We ran HSE06 on Ga_Sb in BiSbTe₃ (No. 10) (an ordered alloy) and found that its d_min(Ga–Te), q = 0 is 2.67 Å, its Ga dopant offset from the lattice site at q = 0 is 0.67 Å, its d_min(Ga–Te), q = -2 is 3.07 Å and its Ga dopant offset from the lattice site at q = -2 is 0.01 Å.